At the HSE06 level, the Y(Ge) defect in α-quartz germanium dioxide (charge +1, spin 1, about C1 symmetry, nucleus: Ge with 4 O at 1.73 to 1.78 Å, 1.78 Å from the atom with the most spin) (remark: a lower, rearranged state exists; the ground state is unsure) shows a nuclear quadrupole coupling constant C_Q of ⁷³Ge of -9.60 MHz, an EFG asymmetry parameter η of 0.85, a N↑ − N↓ in the atom's Voronoi cell of -0.005 electrons, a l = 0 projected spin population in the atom's PAW sphere of -0.008 electrons, an atomic p spin population ρ_p (PAW sphere) of -0.012 electrons and an integrated d spin density inside the atomic PAW sphere of 0.007 electrons.
According to r2SCAN+rVV10, the reaction H* + H* → H2(g) (recombinative desorption) at two bonded surface atoms (Ga-H and As-H) on otherwise clean GaAs(110), strained by −1.5% in its plane (1.31 nm² cell) has a net Bader charge of the reacting As atom at the saddle point of -0.55 e and a net Bader charge of the reacting Ga atom at the saddle point of 0.80 e.
At the LAK on r2SCAN geometries level, a Zn atom (bonded to 4 O; 3.89 Å from the defect) at an O vacancy with one H 2.9 Å away (charge -1; as H on metal; the missing O was bonded to 4 Zn; the metals nearest to the vacant site are Zn at 1.1 Å, Zn at 1.6 Å, Zn at 2.2 Å, Zn at 3.2 Å and Zn at 3.3 Å) in amorphous phase of In-Ga-Zn-O with 1:1:4 cation stoichiometry (remark: such values missed their lab check; a learned potential made the glass; metals trap two of the electrons, and in HSE06 such forms are almost never as stable as charge +1; includes a lasting rearrangement of the glass) shows a nuclear quadrupole coupling constant C_Q of ⁶⁷Zn of 35.1 MHz.
At the LDA level, rutile TiO2 with 1 W for Ti and 2 N for O in 16 formula units (lowest arrangement found, stress-free, space group Fmm2, the ideal rutile cell's axes a ≤ b) (remark: not checked against measurements; the cell is polar, so this may be a frozen ferroelectric's response; undoped rutile TiO2 comes out much too soft; includes local shifts around the defects) shows a formal-charge ionic polarization of 11.4 μC cm⁻².
According to r2SCAN+rVV10, the ligand transfer F* + Ga(NMe2)3 → NMe2* + GaF(NMe2)2, which hands NMe2 to a top Ga atom (originally bonded to 5 F) on 5-fold site on the GaF3(01-12) surface (2.01 nm² slab cell) (remark: this method missed its lab check on barriers; a higher saddle may lie on the way; a lower path may exist; the saddle may be that of another motion) has a ΔE‡ relative to the adsorbed state of 1.34 eV, an energy of the TS referenced to the separated reactants of -2.30 eV and a reverse barrier from the adsorbed products of 0.67 eV.
At the r2SCAN on HSE06 geometries level, the Y(Zr)-V(O) associate in monoclinic zirconia [P2_1/c] (charge 0, spin 1/2, on the O site with 3 Zr at a mean 2.09 Å, about C1 symmetry, nucleus: O with 3 Zr at 2.05 to 2.20 Å, 3.77 Å from the atom with the most spin) shows a ¹⁷O C_Q of 0.90 MHz and a N↑ − N↓ in the atom's Voronoi cell of 0.034 electrons.
According to HSE06 on r2SCAN geometries, an extra Ni atom in porous organosilicate glass (SiCOH) with two methyl groups to three Si (charge 0, mean over cells' lowest sites) (remark: not checked against measurements; the glass is a bond-switching model) has a solution energy relative to a free Ni atom of -0.78 eV.
According to PBEsol, the band of the scissor of NH2 bonded to Hf and Si (mixed with the scissor of NH2 bonded to Hf; scissor of NH2 bonded to Si; 2 modes per cell) at the reacting site after the step N-HfCl(NH2)2* + NH3 → N-Hf(NH2)3* + HCl (earlier: HfCl4 binds at N-H and loses Cl as HCl, then NH3 replaces the grafted group's Cl with NH2, releasing HCl (twice)) on (0001) surface of β-Si3N4 bearing 6.0 NH2 and 6.0 NH per square nanometer (1.5 nm² per periodic cell) (remark: not checked against measurements; the product may have lower forms) has an I_IR per cell (E ⊥ surface) of 16 km/mol.
According to transition-state theory on r2SCAN+rVV10, the reaction B-N + HBr → B-Br + H-N of one molecule with one B-N bond in amorphous SiBCN with 8 at.% H (Si28B24N54C8H10 model) (cleaving one typical 1.43 Å bond, attacked B center with 2 N and 1 C ligands, leaving N linked to 2 B and 1 Si, angles to the bond at the leaving atom 107° and 120°) (remark: not checked against measurements; the glass is a bond-switching model; this glass's gap and easiest reactions may be those of defects; may be several orders of magnitude too high; the highest of 2 saddles; the attacked bond doesn't fully break; no tunnelling or back reaction) has a log10 of the rate constant in s⁻¹ from the pre-reaction complex at 25 °C of -38.6 and a log10(r/s⁻¹) for the per-bond rate r at 25 °C and an equilibrium gas pressure of 1 bar of -38.6.
At the r2SCAN+rVV10 on rescaled r2SCAN geometries level, the Cl(i) defect in hafnium diboride [P6/mmm] (P_Cl2 = 1 bar, solid solution only, compounds not considered) (remark: not checked against measurements) shows a log₁₀ solubility of Cl (Cl/host atomic ratio) at 100 °C of -170.7, a log₁₀ solubility of Cl (Cl/host atomic ratio) at 400 °C of -96.9 and a log₁₀ solubility of Cl (Cl/host atomic ratio) at 800 °C of -62.6.
At the r2SCAN molecular dynamics level, a recoiling Hf atom in HfO2 (monoclinic baddeleyite structure, axes a < b < c, β = 99°, bonded to 7 O, 192-atom cell at 0 K, kicked about 3° off the line of one of its bonds, towards that neighbour, 3° from pointing at a bonded neighbour, 112° from the c axis, on a line that passes 0.2 Å from the O atom 2.0 Å ahead) shows a peak kinetic energy of any non-PKA atom (42.8 eV recoil) of 6.5 eV, a peak kinetic energy of any non-PKA atom (46.9 eV recoil) of 7.3 eV and a peak kinetic energy of any non-PKA atom (51.4 eV recoil) of 8.1 eV.
At the r2SCAN+rVV10 level, the reaction I* + H* → HI(g) (recombinative desorption) at the two atoms of one dimer (Ge-I and Ge-H) on otherwise Cl-saturated Ge(001)(2×1) (in-plane supercell area 2.56 nm²) (remark: the saddle covers only part of the step) shows a ΔE_ZPE of activation of -0.07 eV.
At the HSE06 (partly with r2SCAN force constants) + T-matrix level, Mo on Si's site in diamond cubic Si [Fd-3m] (neutral, 2 unpaired electrons) (remark: not checked against measurements; leaves out scattering by the defect's spin or reorientation; from a small supercell, whose images affect the defect strongly) shows a first (lowest) phonon-scattering resonance frequency, from phase shifts, whether sharp or broad of 2.4 THz.
According to LAK on r2SCAN geometries, an O atom (bonded to 1 Ga and 3 Zn at 1.90 to 2.12 Å) in non-crystalline Ga-Zn oxide of metal composition Ga:Zn = 1:2 (defect-free, melt-quenched sample 5) (remark: such values missed their lab check; a learned potential made the glass; the sign means little, as η is near 1) has a ¹⁷O C_Q of -3.11 MHz.
According to HSE06, the Pt(i) defect in zinc-blende Ge0.5Si0.5 (ordered approximant, zero net defect charge) (remark: from a small supercell, whose images affect the defect strongly) has a nearest-neighbor Pt–Si distance (3 Si atoms) of 2.39 Å and a nearest-neighbor Pt–Ge distance (3 Ge atoms) of 2.51 Å.
According to HSE06-D3(BJ) on r2SCAN+rVV10 geometries, a bilayer of GaSe-type In2SSe (S-In-In-Se from the bottom) on GaSe-type In2SSe (Se-In-In-S from the bottom) in AbbA BccB stacking (sites lettered from the bottom, anions in capitals) (remark: not checked against measurements) has a Δφ (electrostatic potential in vacuum, above minus below) of 37.0 mV.
According to r2SCAN+rVV10, a C atom (bonded to 3 H and O; one of 2 alike) of intact adsorbed SiMe2(OMe)2 on pristine copper (111) substrate (adsorption density 1.14 nm⁻²) has a r(C-H) of 1.09 Å, a r(C-O) of 1.43 Å and a z − z(top heavy atom of the adsorbate-free surface) of 2.9 Å.
At the HSE06 level, a regular Si atom (as a self-trapping site) near the interface of SiO2 on the polar faces of 4H-SiC (model 3) (depth 2.6 Å in a-SiO2 from interface 1 with the Si face (0001) of 4H-SiC, site with 4 O neighbours) (remark: one site in one model) shows an integrated spin density in charge state -1 of 1 μ_B and a largest atomic Hirshfeld spin population, on Si, charge state -1 of 0.56 μ_B.
At the TASK level, V_Ge near the HfO2/Ge(001) interface (HfO2/Ge(001) interface 1 at the upper face of the Ge, 7.5 Å deep in Ge, site with Ge coordination number 4) (remark: one site in one model; one charge is only metastable; includes a wider rearrangement of the stack; a nearby site is lower; a lower state of another sort isn't counted; the same calculation in HSE06 missed its lab check) shows a +1/0 CTL with respect to the VBM of Ge of -0.38 eV.
At the HSE06 level, the Cl(O)-Fe(Ga) associate in beta-gallium oxide [C2/m] (charge state +1, S = 5/2, at the O site coordinated by 3 Ga (mean bond length 1.91 Å) and the Ga site coordinated by 6 O (mean bond length 2.00 Å), approximately C1 symmetry) shows a total spin-up minus spin-down population of the Cl atoms of 0.06 electrons, a total spin-up minus spin-down population of the Fe atoms of 4.28 electrons, a total spin-up minus spin-down population of the Ga atoms of 0.03 electrons and a total spin-up minus spin-down population of the O atoms of 0.63 electrons.
At the RPBE on rescaled r2SCAN geometries level, one additional Ar atom incorporated in an amorphous Ti37Al27C36 matrix (mean over cells, most stable site half filled in equilibrium with ideal Ar gas) (remark: not checked against measurements; a site's energy may be too low, if the glass itself settled; a most stable site has a host atom moved to another place, and a lower one may have been missed; the glass itself settled at a site, which makes this unsure; a learned potential made the glass) shows a decadic logarithm of the 25 °C gas pressure in bars of 72.7, a decadic logarithm of the 100 °C gas pressure in bars of 59.4 and a decadic logarithm of the 400 °C gas pressure in bars of 35.8.
At the LAK on r2SCAN geometries level, a Ga atom (bonded to 5 O; 3.46 Å from the defect) at an O vacancy holding two H (charge 0; as two H on metals; the missing O was bonded to 2 Ga and 2 Zn; nearest metals Zn at 1.7 Å, Ga at 2.0 Å, Ga at 2.2 Å, Zn at 2.4 Å and Zn at 3.5 Å) in non-crystalline Ga-Zn oxide of metal composition Ga:Zn = 2:1 (remark: such values missed their lab check; a learned potential made the glass) shows a nuclear quadrupole coupling constant C_Q of ⁷¹Ga of -7.9 MHz.
At the r2SCAN level, a Zn atom (with a share of the trapped electrons; neighbours O at 1.96, 2.04 and 2.07 Å; nearest metal Zn at 2.36 Å; 3.18 Å from the defect) at interstitial H (charge -1; as a hydroxyl; nearest metals Zn at 2.3 Å, In at 2.5 Å, Ga at 2.8 Å, In at 3.0 Å and Zn at 3.2 Å) in amorphous phase of In-Ga-Zn-O with 5:1:6 cation stoichiometry (remark: such values missed their lab check; a learned potential made the glass; it may ionize in a larger cell; metals trap two of the electrons, and in HSE06 such forms are almost never as stable as charge +1; includes a lasting rearrangement of the glass) shows a nuclear quadrupole coupling constant C_Q of ⁶⁷Zn of -19.3 MHz and an EFG asymmetry parameter η of 0.55.
At the HSE06 level, Sr on La's site in rhombohedral LaAlO3 [R-3c] (net spin 2 μB at charge +1 and 1 μB at charge 0) (remark: such values missed their lab check) shows a lattice relaxation energy in charge state 0, starting from the relaxed structure of charge state +1 of 0.93 eV.
At the RPBE level, a Ti monomer on Pt(100) (remark: the same calculation in r2SCAN+rVV10 missed its lab check on barriers; the adatom is metastable, as it's lower once it enters or rearranges the surface) shows a lowest hopping diffusion barrier of 1.314 eV and an activation energy for adatom exchange with a surface atom of 0.382 eV.
At the ωB97X-D3(BJ) level, the oxidative addition reaction RhH(PF3)3 + SiH2Cl2 → RhH(SiH2Cl)Cl(PF3)3 in the gas phase shows a first reactant's Hirshfeld charge on rhodium of -0.06 e, a Si–Cl interatomic distance for the bond undergoing reaction in the second reactant of 2.04 Å, a Si–Cl Mayer bond order in the second reactant (reacting bond) of 1.18 and a net atomic charge of Si in the second reactant from Hirshfeld analysis of 0.35 e.
According to r2SCAN, K substituting for Hf in amorphous Hf41Si11N48 (arithmetic mean over sites) (remark: not checked against measurements; a learned potential made the glass; some hops differ from the host atom's; only 2 sites gave a value; sites were chosen for an easy hop of the host's atom) has a vacancy-mechanism activation energy referenced to Hf self-diffusion, ΔE_m − E_b with E_b positive for attraction of -1.70 eV.
According to HSE06-D3(BJ)//r2SCAN+rVV10, the reaction O-H* + Si(NMe2)4 → O-Si(NMe2)3* + HNMe2 (first ligand exchange) on hydroxylated α-phase Al2O3(0001) at 15.3 bridging OH per nm² (A_cell = 1.37 nm²) (remark: r2SCAN+rVV10 missed its lab check on barriers) has a transition-state energy above the adsorbed reactants of 2.71 eV, an E(TS) − E(separated reactants) of 1.76 eV, a reverse barrier from the adsorbed products of 2.88 eV and an overall ΔE‡ including the desorption step (greatest rise from any state to any that follows it) of 2.71 eV.
At the HSE06 level, the H-decorated N dangling bond at an Si–N–Si site close to the Si3N4-on-Si(001) interface (in the amorphous Si3N4, 3.3 Å away from interface 2) (remark: one site in one model; a lower structure may be missing; not checked against measurements) shows a H dissociation energy to an interstitial site 4.3 Å into a-Si3N4, E_F at the Si VBM (positive if bound) of 1.78 eV, a H passivation (binding) energy vs. interstitial H at 4.3 Å depth in amorphous Si3N4, E_F − E_V = E_g/2 in Si, positive if bound of 1.78 eV and a H dissociation energy to an interstitial site 4.3 Å into a-Si3N4, E_F at the Si CBM (positive if bound) of 1.62 eV.
According to r2SCAN, an extra C atom in amorphous WN (in one cell, at the highest saddle of the easiest endless path, with nearby atoms N 1.37, W 2.01, W 2.02, W 2.32 Å away) (remark: a learned potential made the glass; no mode is imaginary here, as the unstable one also moves the host) has a ν_min of the three C modes (host fixed) of 268 cm-1, a second-highest of the three vibrational frequencies of C in the frozen host of 615 cm-1 and a vibrational frequency ν_max of C (highest of 3 modes, fixed host) of 1022 cm-1.
At the r2SCAN with half a core hole level, an O atom (of a hydroxyl; neighbours Ga at 1.89 Å (which has 4 O), Ga at 1.97 Å (5 O); H at 0.984 Å; 0.98 Å from the defect) at interstitial H (charge +1; as a hydroxyl; nearest metals Ga at 2.3 Å, Ga at 2.4 Å, In at 2.8 Å, Ga at 2.9 Å and In at 3.0 Å) in amorphous In-Ga-Zn oxide (In:Ga:Zn = 1:2:1) (remark: such values missed their lab check; a learned potential made the glass; includes a lasting rearrangement of the glass) shows an O K-edge NEXAFS onset shift referenced to the same atom without the defect of 2.02 eV and an E_centroid(with defect) − E_centroid(without defect) for the same atom's O K-edge absorption of 1.24 eV.
According to PBEsol on r2SCAN geometries, an Mo atom dissolved interstitially in amorphous Hf2Si2O5N2 (ground-state site in each structural model, averaged over models) (remark: not checked against measurements; a learned potential made the glass; this method may prefer other sites) has an ε(2+/0) − E_v of 1.79 eV.